Computed values

Q: What does HSE06 (relaxed in HSE06) give for Cl at an interstitial site in low-density amorphous InGaZnO₄, ρ = 4.75 g cm⁻³ (Fermi level at the conduction band minimum, against ½Cl2) (remark: a learned potential made the glass; not checked against measurements)?
A: The standard deviation of the formation energy over sites, charge state -1 is 0.28 eV.